harmonic transition-state theory on RPBE//rev-vdW-DF2 run on splitting of Al(CH3)3* into Al(CH3)2* and CH3* on the (111) face of rhodium with preadsorbed chlorine at 6.0 × 10¹⁴ cm⁻², periodic surface cell of 1.01 square nanometres (remark: the layer rearranges into a higher form than its reference, and a lower one may exist; may be too fast, as any rise to the separated fragments isn't counted; the reactant is unbound in this method, so this means little) finished: decadic logarithm of the forward rate coefficient in s⁻¹ at 200 °C = 12.4, decadic logarithm of the forward rate coefficient in s⁻¹ at 300 °C = 12.4, decadic logarithm of the forward rate coefficient in s⁻¹ at 400 °C = 12.4
harmonic transition-state theory on rev-vdW-DF2 run on CHCO* → CHC* + O* on Mo(110) (remark: this method missed its lab check on barriers) finished: decadic logarithm of the forward rate coefficient in s⁻¹ at 200 °C = 5.7, decadic logarithm of the forward rate coefficient in s⁻¹ at 300 °C = 7.0, decadic logarithm of the forward rate coefficient in s⁻¹ at 400 °C = 7.9, log₁₀(k_−1/s⁻¹), reverse step, per site with θ = 1 for each reacting adsorbate, T = 300 °C = -10.0
harmonic transition-state theory on r²SCAN+rVV10//rev-vdW-DF2 run on reaction cod* + O* → cyclo[CCH2CH2CHCHCH2CH2CH]* + OH* on Ir(111), cod: 1,5-cyclooctadiene (remark: the same calculation in rev-vdW-DF2 missed its lab check on barriers) finished: log10 k_fwd (s⁻¹ per site, unit coverages) at 200 °C = 3.4, log10 k_fwd (s⁻¹ per site, unit coverages) at 300 °C = 5.1, log10 k_fwd (s⁻¹ per site, unit coverages) at 400 °C = 6.3, log₁₀(k_−1/s⁻¹), reverse step, per site with θ = 1 for each reacting adsorbate, T = 300 °C = 3.4
harmonic transition-state theory on rev-vdW-DF2 run on the reaction Si2H6* → 2 SiH3* on Si-terminated MnP-type RhSi(011) (axes b < a < c) (remark: this method missed its lab check on barriers; the barrier may be far too high, as the path may not begin at the reactant's lowest pose; only an estimate, as no saddle converged) finished: decadic logarithm of the forward rate coefficient in s⁻¹ at 200 °C = 8.3, decadic logarithm of the forward rate coefficient in s⁻¹ at 300 °C = 9.4, decadic logarithm of the forward rate coefficient in s⁻¹ at 400 °C = 10.2, log₁₀(k_−1/s⁻¹), reverse step, per site with θ = 1 for each reacting adsorbate, T = 300 °C = -3.6, log10 of the reactive sticking probability at 300 °C = -0.5